Simulation summary

## an extra Au atom in amorphous HfSiO4, charge +1, mean over cells
DFT-r2SCAN results
remark: a learned potential made the glass
Bader charge of Au at the start of migration: 0.49 e
net spin moment at the initial site of the migration path: 0.0 μ_B
nearest-neighbor distance of Au in the initial state of migration: 2.01 Å
distortion energy of the amorphous matrix in the initial state of migration: 0.71 eV

## titanium aluminum carbide (Ti$_{2}$AlC) (P6$_{3}$/mmc), gold interstitial defect ($\mathrm{Au_{i}}$)
DFT-r2SCAN results
partial charge on gold from Bader analysis: -2.96 e
Au site moment, m(Au): 0 μ_B
defect relaxation volume: 15.4 Å³
nearest Au–Al separation: 2.35 Å
nearest Au–Ti separation: 2.87 Å